DFT results

[revPBE] TaAl2 [Fm-3m, cubic]: volume per atom = 20.9 Å^3/atom
[AM05] GaAlSb2 [Cm, monoclinic], -2% biaxial strain in the (001) plane: volume per atom = 22.5 Å^3/atom
[MACE-MPA-0 (machine-learned potential)] CaLaFeTiO6 [F-43m, cubic]: volume per atom = 11.9 Å^3/atom
[AM05] Mg3ZnSi2O8 [R-3m, rhombohedral]: volume per atom = 9.6 Å^3/atom
[GGA-PBEsol] BaCaTi2O6 [P4/mmm, tetragonal], +1.5% biaxial strain in the (001) plane: volume per atom = 12.3 Å^3/atom
[GFN1-xTB (tight binding)] Sn2Ge3 [Cm], +0.75% biaxial strain in the (001) plane: volume per atom = 27.5 Å^3/atom
[PET-OMat-S (machine-learned potential)] VTaC2 [P4/mmm, tetragonal]: volume per atom = 10.3 Å^3/atom
[PET-MAD-S 1.6 (machine-learned potential)] CuPb4Se4S4 [R3m], +1.2% biaxial strain in the (0001) plane: volume per atom = 26.9 Å^3/atom